First-principles data

Calculations on Ba3Pt4Ge4 (space group Immm) with DFT-r2SCAN yield a nearest neighbours (Ge–Ge) of 2.50 Å, a nearest neighbours (Pt–Ge) of 2.55 Å and a nearest neighbours (Ba–Pt) of 3.34 Å.
With r2SCAN+rVV10, we obtain for KNaNpCl6 (space group P-31c) a nearest neighbours (Np–Cl) of 2.61 Å, a nearest neighbours (Na–Cl) of 2.77 Å and a nearest neighbours (K–Cl) of 3.09 Å.
Calculations on CsTlSiTe2S (space group C2/m) with r2SCAN+rVV10 yield a nearest neighbours (Si–S) of 2.19 Å, a nearest neighbours (Si–Te) of 2.46 Å, a nearest neighbours (Tl–Te) of 3.16 Å and a nearest neighbours (Cs–S) of 3.59 Å.
Calculations on Gd (space group Cmme) with DFT-r2SCAN yield a nearest neighbours (Gd–Gd) of 3.47 Å.
Calculations on BaNi2Si2 (space group I4/mmm) with DFT-r2SCAN yield a nearest neighbours (Ni–Si) of 2.26 Å and a nearest neighbours (Ba–Si) of 3.48 Å.
With DFT-r2SCAN, we obtain for Ir2ZnGe (space group P4/mmm) a nearest neighbours (Ir–Ge) of 2.60 Å and a nearest neighbours (Ir–Zn) of 2.65 Å.
Calculations on GdAsO3 (space group P2_1/c) with DFT-r2SCAN yield a nearest neighbours (As–O) of 1.76 Å and a nearest neighbours (Gd–O) of 2.39 Å.
Calculations on NaBeZnAs2 (space group C2/m) with DFT-r2SCAN yield a nearest neighbours (Be–As) of 2.27 Å, a nearest neighbours (Zn–As) of 2.46 Å and a nearest neighbours (Na–As) of 2.98 Å.